Computed values

HSE06 (relaxed in HSE06) predicts that the chlorine-on-oxygen substitutional defect in InGaZnO4 (amorphous, low density, 4.75 g/cm³) (average over sites) (remark: a learned potential made the glass; not checked against measurements; the sites that gave a value needn't be typical) has a reaction energy of filling the O vacancy (negative if favourable) (from ½Cl2, charge 0 when empty and +1 when filled, Fermi level at the conduction band minimum) of -1.68 eV and a reaction energy of filling the O vacancy (negative if favourable) (from ½Cl2, charge +2 when empty and +1 when filled, Fermi level at the conduction band minimum) of -2.59 eV.